First-principles data

Within r²SCAN shifted to the HSE06 gap with spin–orbit coupling, RaU₂O₇ in I4₁/amd, #141 is found to have a static refractive index n(0) of 2.03, a high-frequency dielectric constant of 4.12, a n(589 nm) of 2.08, a long-wavelength Δn of 0.249, a birefringence value (Δn) at λ = 589 nm of 0.267 and an Abbe coefficient of 27.
Within r²SCAN shifted to the HSE06 gap, NaGaGe in P6₃/mmc, #194 is found to have a static refractive index n(0) of 4.52, a high-frequency dielectric constant of 20.4, a n(589 nm) of 3.30, a long-wavelength Δn of 1.129, a birefringence value (Δn) at λ = 589 nm of 2.430 and a direct absorption edge (α = 1 μm⁻¹) of 0.99 eV.